Simulation summary

VO(AsO4) in Pnma | r2SCAN (remark: has imaginary modes; without LO-TO splitting) | top optical phonon: 1091 cm⁻¹
Ba3Ti2S7 in I4/mmm | r2SCAN (remark: has imaginary modes; without LO-TO splitting) | top optical phonon: 330 cm⁻¹